Calculated properties

Rh4BeSi2 [#62] / r2SCAN / shear modulus 109 GPa / Young's modulus 283 GPa
LaAg6Cd5 [#88] / r2SCAN / shear modulus 14 GPa / Young's modulus 40 GPa
CaThV2O8 [#119] / r2SCAN+U / shear modulus 43 GPa / Young's modulus 115 GPa
HoMg2S3 [P-3m1] / r2SCAN+rVV10 / shear modulus 56 GPa / Young's modulus 139 GPa
LaScTe6 [#59] / r2SCAN+rVV10 / shear modulus 22 GPa / Young's modulus 58 GPa
Bi2CdSnS5 [P3m1] / r2SCAN / shear modulus 16 GPa / Young's modulus 40 GPa
Sc2Si4O11 [C2221] / r2SCAN / shear modulus 63 GPa / Young's modulus 161 GPa
NiPtO2 [#166] / r2SCAN / shear modulus 84 GPa / Young's modulus 223 GPa
LaMn [#221] / r2SCAN / shear modulus 26 GPa / Young's modulus 64 GPa
CuZnSe2 [#160] / r2SCAN / shear modulus 21 GPa / Young's modulus 58 GPa
AgGaSiS4 [I-4] / r2SCAN / shear modulus 20 GPa / Young's modulus 52 GPa
CsMoF4 [#14] / r2SCAN / shear modulus 14 GPa / Young's modulus 36 GPa
Ba3La2Ge2Se4 [R-3m] / PBEsol / shear modulus 25 GPa / Young's modulus 65 GPa
Ag2Cr3Hf4Si3O24 [#1] / r2SCAN / shear modulus 37 GPa / Young's modulus 95 GPa
Ta9W [#83] / r2SCAN / shear modulus 70 GPa / Young's modulus 189 GPa
PbSe2 [#140] / r2SCAN+rVV10 / shear modulus 22 GPa / Young's modulus 59 GPa